Relaxed structures from a DFT study of the reaction Si* + 2 In(CH3)3(g) → [2 In in Si's place, with 2 CH3 adsorbed]* + Si(CH3)4(g) at a top Si atom (originally bonded to 4 O) on amorphous SiO2 with 1.4 free OH per nm²

They can include metastable forms and reference structures, such as a clean host or a free molecule. Learned potentials proposed many of the starting structures, and made any amorphous part.

A slab (C2H14In2O58Si28), relaxed in r2SCAN+rVV10 with the first 34 atoms held:
104
Lattice="12.0481 0 0 -0.1842 12.0409 0 0 0 30" pbc="T T F"
H 6.495 8.504 6
H 1.397 2.37 6.221
H 5.891 4.253 6.189
H 11.44 11.547 6.235
O 0.269 11.591 6.618
O 0.771 2.226 6.933
O 8.161 3.645 7.092
H 10.633 4.226 7.212
Si 6.606 3.958 7.436
Si 6.571 8.685 7.449
Si 0.771 0.764 7.654
O 7.192 10.182 7.744
H 2.94 4.14 7.884
Si 9.444 3.98 8.027
O 5.941 2.668 8.148
O 7.549 7.546 8.092
O 5.076 8.57 8.086
O 2.237 0.405 8.21
O 6.488 5.182 8.481
O 9.145 0.083 8.704
O 11.695 0.874 8.784
O 9.067 5.368 8.81
O 3.884 10.753 8.875
O 9.703 2.679 8.951
Si 7.654 6.183 8.968
Si 7.948 10.878 9.001
Si 3.326 0.06 9.346
Si 10.2 1.178 9.301
Si 4.285 9.267 9.312
O 8.806 9.659 9.647
O 2.968 8.441 9.835
O 6.863 11.426 10.101
O 5.329 9.28 10.562
O 2.308 11.819 10.685
Si 3.038 4.302 9.374
O 4.47 1.142 9.64
Si 5.364 2.467 9.626
O 3.067 5.889 9.586
O 4.416 3.704 10.021
O 1.815 3.63 10.215
O 6.694 2.369 10.549
O 7.341 6.415 10.537
Si 2.825 7.059 10.656
O 10.404 1.074 10.876
Si 9.12 9.477 11.263
O 1.388 6.851 11.364
O 9.128 3.212 11.589
O 4.074 7.137 11.703
O 10.556 10.089 11.652
Si 7.059 11.561 11.699
Si 7.708 2.473 11.771
O 11.797 3.223 11.766
Si 1.373 3.372 11.764
O 8.978 7.953 11.787
Si 10.484 2.32 11.908
Si 7.681 6.99 12.006
Si 5.023 8.436 11.953
O 7.97 10.302 12.08
Si 2.005 0.309 12.15
O 8.158 0.874 12.156
O 2.023 1.949 12.239
O 6.425 7.889 12.548
O 0.306 11.864 12.47
O 5.756 11.863 12.602
O 1.76 4.66 12.704
Si 1.067 6.2 12.846
O 6.926 3.04 13.023
O 4.285 9.428 12.965
Si 11.282 10.741 12.968
O 7.899 5.827 13.105
O 2.851 11.721 13.229
O 10.342 1.653 13.339
O 11.619 5.951 13.344
O 0.088 9.554 13.657
O 1.718 7.337 13.841
Si 9.152 0.593 13.929
O 10.061 11.357 13.906
Si 3.591 10.482 13.976
Si 6.191 0.021 14.257
O 7.597 11.681 14.388
H 0.417 2.248 14.629
Si 7.188 2.677 14.593
Si 1.167 8.711 14.586
Si 7.891 5.607 14.741
H 6.483 7.329 14.812
O 2.488 9.667 14.824
O 6.018 1.546 14.854
O 8.586 1.896 14.858
In 11.189 4.636 14.888
O 4.828 11.121 14.865
O 7.256 4.157 15.235
O 9.415 5.722 15.264
O 6.98 6.768 15.414
C -0.01 2.776 15.476
H 8.779 9.456 15.733
H 11.259 2.173 15.934
O 0.421 8.359 15.939
H 0.757 3.028 16.208
In 10.577 7.552 16.196
O 11.686 5.845 16.632
H 0.54 6.189 16.675
C 9.041 8.94 16.656
H 8.175 8.419 17.05
H 9.44 9.657 17.371

A slab (C2H14In2O58Si28), relaxed in r2SCAN+rVV10 with the first 34 atoms held:
104
Lattice="12.0481 0 0 -0.1842 12.0409 0 0 0 30" pbc="T T F"
H 6.495 8.504 6
H 1.397 2.37 6.221
H 5.891 4.253 6.189
H 11.44 11.547 6.235
O 0.269 11.591 6.618
O 0.771 2.226 6.933
O 8.161 3.645 7.092
H 10.633 4.226 7.212
Si 6.606 3.958 7.436
Si 6.571 8.685 7.449
Si 0.771 0.764 7.654
O 7.192 10.182 7.744
H 2.94 4.14 7.884
Si 9.444 3.98 8.027
O 5.941 2.668 8.148
O 7.549 7.546 8.092
O 5.076 8.57 8.086
O 2.237 0.405 8.21
O 6.488 5.182 8.481
O 9.145 0.083 8.704
O 11.695 0.874 8.784
O 9.067 5.368 8.81
O 3.884 10.753 8.875
O 9.703 2.679 8.951
Si 7.654 6.183 8.968
Si 7.948 10.878 9.001
Si 3.326 0.06 9.346
Si 10.2 1.178 9.301
Si 4.285 9.267 9.312
O 8.806 9.659 9.647
O 2.968 8.441 9.835
O 6.863 11.426 10.101
O 5.329 9.28 10.562
O 2.308 11.819 10.685
Si 2.955 4.315 9.367
Si 5.325 2.516 9.628
O 3.003 5.901 9.584
O 4.476 1.149 9.65
O 4.321 3.711 9.996
O 1.724 3.661 10.223
O 7.368 6.417 10.543
O 6.582 2.642 10.635
Si 2.823 7.069 10.664
O 10.491 1.1 10.87
Si 9.114 9.512 11.287
O 1.399 6.885 11.403
O 9.152 3.263 11.524
Si 7.729 2.507 11.735
O 4.085 7.143 11.699
Si 7.086 11.62 11.674
O 8.139 0.934 11.826
Si 1.362 3.384 11.792
O 8.99 7.979 11.804
O 10.523 10.15 11.772
Si 10.451 2.332 11.903
O 11.792 3.216 11.915
Si 7.708 6.99 12.013
Si 5.047 8.434 11.95
O 7.955 10.33 12.087
Si 2.045 0.324 12.159
O 2.054 1.965 12.228
O 0.352 11.882 12.533
O 6.44 7.873 12.55
O 5.812 11.932 12.631
O 1.784 4.675 12.719
Si 1.129 6.228 12.886
O 4.344 9.445 12.972
O 7.935 5.826 13.119
Si 11.352 10.747 13.053
O 7.195 2.927 13.17
O 2.919 11.747 13.223
O 10.192 1.652 13.327
O 11.689 6.018 13.425
O 0.179 9.535 13.662
O 1.831 7.347 13.87
Si 3.672 10.515 13.976
Si 9.327 0.575 14.22
O 10.262 11.39 14.152
Si 6.277 0.063 14.261
O 7.713 11.741 14.311
H 0.293 2.164 14.558
Si 1.273 8.722 14.608
Si 7.402 2.621 14.748
Si 7.973 5.597 14.756
O 2.572 9.706 14.84
In 11.267 4.642 14.91
H 6.525 7.283 14.851
O 4.918 11.15 14.864
O 6.178 1.535 14.982
O 8.763 1.81 15.218
O 9.505 5.752 15.246
O 7.431 4.132 15.316
C 0.054 2.758 15.433
O 7.033 6.724 15.446
H 8.756 9.328 15.541
H 0.955 2.986 16.002
O 0.526 8.373 15.961
H 11.388 2.235 16.065
In 10.669 7.57 16.128
C 9.122 8.973 16.504
O 11.744 5.856 16.65
H 0.602 6.185 16.722
H 8.312 8.499 17.05
H 9.547 9.806 17.061

A slab (C2H14In2O58Si28), relaxed in r2SCAN+rVV10 with the first 34 atoms held:
104
Lattice="12.0481 0 0 -0.1842 12.0409 0 0 0 30" pbc="T T F"
H 6.495 8.504 6
H 1.397 2.37 6.221
H 5.891 4.253 6.189
H 11.44 11.547 6.235
O 0.269 11.591 6.618
O 0.771 2.226 6.933
O 8.161 3.645 7.092
H 10.633 4.226 7.212
Si 6.606 3.958 7.436
Si 6.571 8.685 7.449
Si 0.771 0.764 7.654
O 7.192 10.182 7.744
H 2.94 4.14 7.884
Si 9.444 3.98 8.027
O 5.941 2.668 8.148
O 7.549 7.546 8.092
O 5.076 8.57 8.086
O 2.237 0.405 8.21
O 6.488 5.182 8.481
O 9.145 0.083 8.704
O 11.695 0.874 8.784
O 9.067 5.368 8.81
O 3.884 10.753 8.875
O 9.703 2.679 8.951
Si 7.654 6.183 8.968
Si 7.948 10.878 9.001
Si 3.326 0.06 9.346
Si 10.2 1.178 9.301
Si 4.285 9.267 9.312
O 8.806 9.659 9.647
O 2.968 8.441 9.835
O 6.863 11.426 10.101
O 5.329 9.28 10.562
O 2.308 11.819 10.685
Si 2.956 4.314 9.366
Si 5.325 2.515 9.628
O 3.004 5.9 9.584
O 4.476 1.149 9.65
O 4.323 3.712 9.996
O 1.726 3.658 10.221
O 7.368 6.415 10.544
O 6.584 2.638 10.633
Si 2.823 7.069 10.663
O 10.489 1.099 10.87
Si 9.114 9.513 11.287
O 1.398 6.886 11.401
O 9.152 3.261 11.524
Si 7.728 2.507 11.736
O 4.084 7.143 11.699
Si 7.084 11.62 11.674
O 8.138 0.933 11.832
Si 1.363 3.383 11.791
O 8.99 7.979 11.801
O 10.523 10.15 11.771
Si 10.452 2.332 11.902
O 11.793 3.215 11.912
Si 7.71 6.99 12.013
Si 5.047 8.434 11.951
O 7.954 10.33 12.088
Si 2.044 0.322 12.159
O 2.054 1.963 12.229
O 6.441 7.871 12.55
O 0.351 11.88 12.533
O 5.81 11.931 12.631
O 1.787 4.674 12.715
Si 1.128 6.225 12.883
O 4.344 9.443 12.973
O 7.941 5.829 13.121
Si 11.35 10.746 13.054
O 7.191 2.932 13.168
O 2.917 11.745 13.223
O 10.195 1.652 13.328
O 11.688 6.011 13.419
O 0.175 9.533 13.665
O 1.826 7.345 13.869
Si 3.67 10.513 13.977
O 10.257 11.389 14.15
Si 9.324 0.576 14.217
Si 6.274 0.064 14.261
O 7.711 11.74 14.314
H 0.309 2.169 14.553
Si 1.269 8.719 14.608
Si 7.399 2.624 14.746
Si 7.979 5.601 14.758
H 6.529 7.285 14.849
O 2.569 9.703 14.839
In 11.269 4.64 14.908
O 4.915 11.151 14.865
O 6.176 1.537 14.979
O 8.76 1.814 15.212
O 7.431 4.136 15.314
O 9.509 5.754 15.252
C 0.052 2.753 15.43
O 7.042 6.733 15.446
H 8.814 9.389 15.632
H 11.377 2.22 16.043
H 0.941 2.979 16.017
O 0.525 8.368 15.962
In 10.674 7.56 16.156
C 9.132 8.956 16.58
O 11.756 5.844 16.654
H 0.614 6.173 16.719
H 8.294 8.455 17.055
H 9.549 9.735 17.215

A slab (C2H14In2O58Si28), relaxed in r2SCAN+rVV10 with the first 34 atoms held:
104
Lattice="12.0481 0 0 -0.1842 12.0409 0 0 0 30" pbc="T T F"
H 6.495 8.504 6
H 1.397 2.37 6.221
H 5.891 4.253 6.189
H 11.44 11.547 6.235
O 0.269 11.591 6.618
O 0.771 2.226 6.933
O 8.161 3.645 7.092
H 10.633 4.226 7.212
Si 6.606 3.958 7.436
Si 6.571 8.685 7.449
Si 0.771 0.764 7.654
O 7.192 10.182 7.744
H 2.94 4.14 7.884
Si 9.444 3.98 8.027
O 5.941 2.668 8.148
O 7.549 7.546 8.092
O 5.076 8.57 8.086
O 2.237 0.405 8.21
O 6.488 5.182 8.481
O 9.145 0.083 8.704
O 11.695 0.874 8.784
O 9.067 5.368 8.81
O 3.884 10.753 8.875
O 9.703 2.679 8.951
Si 7.654 6.183 8.968
Si 7.948 10.878 9.001
Si 3.326 0.06 9.346
Si 10.2 1.178 9.301
Si 4.285 9.267 9.312
O 8.806 9.659 9.647
O 2.968 8.441 9.835
O 6.863 11.426 10.101
O 5.329 9.28 10.562
O 2.308 11.819 10.685
Si 2.945 4.324 9.366
Si 5.318 2.522 9.628
O 2.987 5.909 9.579
O 4.472 1.153 9.65
O 4.308 3.715 9.992
O 1.712 3.689 10.237
O 7.371 6.412 10.544
O 6.56 2.659 10.651
Si 2.814 7.073 10.667
O 10.513 1.122 10.87
Si 9.125 9.501 11.29
O 1.386 6.873 11.413
O 9.138 3.28 11.503
Si 7.726 2.505 11.729
O 4.078 7.139 11.696
Si 7.105 11.621 11.667
O 8.155 0.939 11.78
Si 1.347 3.406 11.801
O 8.989 7.968 11.808
O 10.542 10.121 11.792
Si 10.438 2.359 11.893
O 11.771 3.262 11.932
Si 5.039 8.436 11.949
Si 7.686 6.995 12.021
O 7.98 10.338 12.085
Si 2.059 0.335 12.158
O 2.034 1.98 12.223
O 6.44 7.904 12.523
O 0.376 11.869 12.532
O 5.835 11.931 12.627
O 1.749 4.689 12.755
Si 1.173 6.271 12.931
O 4.306 9.46 12.936
O 7.885 5.824 13.125
Si 11.378 10.739 13.062
O 7.227 2.884 13.187
O 2.951 11.789 13.223
O 10.173 1.698 13.327
O 11.769 6.109 13.627
O 0.208 9.536 13.699
O 1.943 7.413 13.82
Si 3.7 10.54 13.963
O 10.307 11.434 14.143
Si 9.354 0.592 14.227
Si 6.309 0.038 14.254
O 7.751 11.752 14.285
H 0.41 1.996 14.432
Si 1.359 8.746 14.62
Si 7.979 5.48 14.735
H 8.75 8.97 14.736
Si 7.396 2.574 14.769
In 11.349 4.437 14.903
O 2.609 9.769 14.865
O 4.96 11.123 14.855
O 6.183 1.49 14.999
O 9.542 5.444 15.1
O 8.779 1.804 15.25
C 0.26 2.591 15.325
O 7.316 4.077 15.338
O 7.139 6.654 15.478
In 10.828 7.405 15.548
C 9.264 8.841 15.687
H 1.213 2.836 15.79
O 0.636 8.289 15.946
H 11.68 2.054 16.033
H 9.733 9.776 15.982
H 6.632 6.39 16.246
H 8.547 8.505 16.429
O 11.707 5.758 16.554
H 0.553 6.07 16.741

A slab (C2H14In2O58Si28), relaxed in r2SCAN+rVV10 with the first 34 atoms held:
104
Lattice="12.0481 0 0 -0.1842 12.0409 0 0 0 30" pbc="T T F"
H 6.495 8.504 6
H 1.397 2.37 6.221
H 5.891 4.253 6.189
H 11.44 11.547 6.235
O 0.269 11.591 6.618
O 0.771 2.226 6.933
O 8.161 3.645 7.092
H 10.633 4.226 7.212
Si 6.606 3.958 7.436
Si 6.571 8.685 7.449
Si 0.771 0.764 7.654
O 7.192 10.182 7.744
H 2.94 4.14 7.884
Si 9.444 3.98 8.027
O 5.941 2.668 8.148
O 7.549 7.546 8.092
O 5.076 8.57 8.086
O 2.237 0.405 8.21
O 6.488 5.182 8.481
O 9.145 0.083 8.704
O 11.695 0.874 8.784
O 9.067 5.368 8.81
O 3.884 10.753 8.875
O 9.703 2.679 8.951
Si 7.654 6.183 8.968
Si 7.948 10.878 9.001
Si 3.326 0.06 9.346
Si 10.2 1.178 9.301
Si 4.285 9.267 9.312
O 8.806 9.659 9.647
O 2.968 8.441 9.835
O 6.863 11.426 10.101
O 5.329 9.28 10.562
O 2.308 11.819 10.685
Si 3.061 4.292 9.371
O 3.157 5.884 9.537
O 4.478 1.129 9.637
Si 5.375 2.45 9.626
O 4.429 3.682 10.033
O 1.826 3.661 10.222
O 6.717 2.313 10.528
O 7.315 6.415 10.538
Si 2.85 7.033 10.607
O 10.363 1.066 10.883
O 1.392 6.807 11.235
Si 9.121 9.445 11.255
O 9.105 3.187 11.622
O 10.557 10.06 11.639
O 11.777 3.188 11.72
O 4.098 7.107 11.681
Si 7.053 11.521 11.697
Si 7.694 2.442 11.777
Si 1.341 3.383 11.76
O 8.964 7.918 11.767
Si 10.469 2.303 11.939
Si 5 8.445 11.943
Si 7.65 6.989 12.014
Si 1.985 0.324 12.142
O 7.972 10.269 12.079
O 8.141 0.833 12.204
O 2.016 1.961 12.23
O 0.273 11.889 12.427
O 6.415 7.946 12.546
O 5.734 11.787 12.586
O 1.654 4.692 12.688
Si 1.02 6.251 12.743
O 4.191 9.399 12.935
Si 11.275 10.753 12.935
O 6.851 2.987 12.995
H 4.81 5.883 13.22
O 7.76 5.853 13.166
O 11.543 6.225 13.177
O 2.793 11.698 13.245
O 10.33 1.624 13.371
O 1.787 7.383 13.665
O 0.097 9.603 13.657
Si 9.108 0.577 13.907
O 5.206 5.343 13.912
O 10.02 11.317 13.883
Si 3.519 10.441 13.975
Si 5.964 11.99 14.238
Si 6.72 5.531 14.447
O 7.556 11.597 14.407
Si 1.154 8.649 14.516
Si 7.076 2.623 14.573
H 9.836 9.212 14.727
O 5.933 1.461 14.818
O 8.482 1.853 14.825
O 9.398 8.355 14.836
O 4.796 11.029 14.849
O 2.441 9.627 14.864
In 10.881 6.73 15.08
O 7.028 4.094 15.226
O 6.919 6.686 15.534
H 9.984 4.283 15.733
O 0.304 8.055 15.721
In 7.554 8.554 15.729
C 10.067 5.197 16.318
H 9.08 5.471 16.686
H 5.851 10.177 16.997
H 7.502 10.858 17.084
H 10.743 5.034 17.156
C 6.9 9.958 17.173
H 7.032 9.497 18.15
